Simulation summary

H2O adsorbed on the α-quartz SiO2(0001) surface bearing 9.7 F atoms per nm², coverage 0.70 per nm², intact by rev-vdW-DF2//r2SCAN+rVV10 (remark: not checked against measurements) => adsorption energy (negative if bound) -0.27 eV
dissociative (e,2e) ionization of gas-phase Rh(PF3) to PF3⁺ and neutral Rh by r2SCAN-D4//ωB97X-D3(BJ) (remark: not checked against measurements; a ground state's spin is unsure; an atom's spin-orbit lowering may be too small) => thermochemical threshold energy at 0 K 13.35 eV
CH3* dissociation to CH2* and H* on the Rh(111) surface at a precoverage of 7.9 CH3 nm⁻², 1.01 nm² cell by harmonic transition-state theory on r2SCAN+rVV10//rev-vdW-DF2 (remark: the same calculation in rev-vdW-DF2 missed its lab check on clean surfaces' barriers; the layer rearranges into a higher form than its reference, and a lower one may exist; the search may have missed a lower arrangement of the layer; the slab's lower magnetic state isn't used) => log10 of the forward rate constant in s⁻¹ (200 °C) 9.5, log10 of the forward rate constant in s⁻¹ (300 °C) 10.1, log10 of the forward rate constant in s⁻¹ (400 °C) 10.5, log10 of the backward rate constant in s⁻¹ (300 °C, per site at unit coverages) 10.1
elementary step SiCl3N(CH3)2* + * → SiCl2N(CH3)2* + Cl* on NiSi2(111) with Si termination by harmonic transition-state theory on RPBE//rev-vdW-DF2 => log10 of the backward rate constant in s⁻¹ (300 °C, per site at unit coverages) -6.2, log10 of the reaction probability per collision from the gas (300 °C) -20.8
NbRuP in No. 62, r2SCAN structure, axes b < a < c by HSE06 + Boltzmann transport with a constant mean free path (remark: the same calculation in r2SCAN missed its lab check; so anisotropic that a polycrystal's value can lie far from the mean) => ordinary weak-field Hall coefficient at 295 K (negative if electron-like) (field along a) 7.84 ×10⁻¹⁰ m³/C, ordinary weak-field Hall coefficient at 295 K (negative if electron-like) (field along b) -4.30 ×10⁻¹⁰ m³/C, ordinary weak-field Hall coefficient at 295 K (negative if electron-like) (field along c) -9.85 ×10⁻¹⁰ m³/C, ordinary weak-field Hall coefficient at 295 K (negative if electron-like) (averaged over directions) -2.10 ×10⁻¹⁰ m³/C
Si–N bond cleavage by H3PO4 together with H3O⁺ in the silicon nitride cluster model Si(OH)3-N(SiH3)2 in aqueous solution, 3 further explicit waters, etchant at 1 mol/L, its parts already together, associative path by PBE0-D3(BJ)/SMD//B3LYP-D4 (remark: this method missed its lab check; ωB97M-V's Si-N barriers are far below those from measured etch rates) => Gibbs energy barrier at 25 °C (largest rise from the reactants or any minimum reached first) 54.4 kJ/mol, log10 of the Eyring rate per bond in s⁻¹ (25 °C, 1 mol/L of preassociated etchant) 3.3
amorphous Y2O3, reaction Y-O + HF → Y-F + H-O of one molecule with one Y-O bond, at one 2.18 Å bond picked for a low product, with the attacked Y bonded to 6 O, and the leaving O to 3 Y at angles of 98° and 110° to the bond by r2SCAN on r2SCAN+rVV10 geometries (remark: the same calculation in r2SCAN+rVV10 missed its lab check on reaction energies; a learned potential made the glass; other bonds change too; the search is unsure in glasses with a metal; the molecule falls apart with no barrier; the attacked bond doesn't fully break) => reaction energy (from the free gas and the empty glass, negative if favourable) -2.34 eV
S⁺ elimination from WSF⁺ in vacuum to yield WF by ωB97M-V//ωB97X-D3(BJ) (remark: not checked against measurements) => dissociation energy at 0 K 7.49 eV
aqueous cleavage of the Si-H bond of Si(AsH2)(SiH3)(OH)-H (a cluster model of silicon with arsenic) by HF2⁻, 3 further explicit waters, etchant at 1 mol/L, associative path by ωB97M-V/SMD//B3LYP-D4 (remark: this method missed its lab check; the change with temperature is unreliable) => Gibbs energy barrier at 80 °C (largest rise from the reactants or any minimum reached first) 67.7 kJ/mol, log10 of the Eyring rate per bond in s⁻¹ (80 °C, 1 mol/L of etchant) 2.9
the reaction MoO(OH)* + H* → MoO* + H2O* on Mo/Si-terminated tetragonal MoSi2(110) by RPBE//rev-vdW-DF2 (remark: this method puts whole depositions too far uphill) => reaction energy (each species adsorbed separately) 1.39 eV
SiO2 on Si0.75Ge0.25(110) strained to Si, Ge atom (bonded to 2 Si at 2.38 to 2.39 Å and 2 Ge at 2.43 to 2.44 Å; 8.7 Å into the Si0.75Ge0.25 from the interface) in a stack by r2SCAN ΔSCF on HSE06 geometries (remark: atoms' shifts narrowly missed their lab check; one small model of the interface) => core-level Ge 2p binding-energy shift (relative to the mean line inside the Si0.75Ge0.25) 0.03 eV
the intermediate in the aqueous cleavage of the Ge-O bond of Ge(GeH3)3-OH (a cluster model of germanium) by H3PO4, 3 further explicit waters, etchant at 1 mol/L, associative path; at this point: adduct by B3LYP-D4/C-PCM => Ge-O distance (bond to the leaving group) 2.346 Å